DFT results

compound & symmetry & functional & energy of formation [eV per atom] \\
\hline
Be$_{12}$Ti & I4/mmm & B3LYP & -0.15 \\